Computed values

| formula | system | theory | contribution of gallium 4s atomic orbitals to the molecular orbital holding the excess electron in the rearranged anion [%] | contribution of fluorine 2p atomic orbitals to the molecular orbital holding the excess electron in the rearranged anion [%] | contribution of gallium 4p atomic orbitals to the molecular orbital holding the excess electron in the rearranged anion [%] | weight of the added electron's orbital outside the occupied free-atom shells after rearrangement of the anion [%] | excess-electron orbital RMS radius, rearranged anion [Å] |
|---|---|---|---|---|---|---|---|
| gaseous [GaF3]2 | name: gallium trifluoride dimer | ωB97M-V//ωB97X-D3(BJ) | 48 | 24 | 20 | 7 | 1.6 |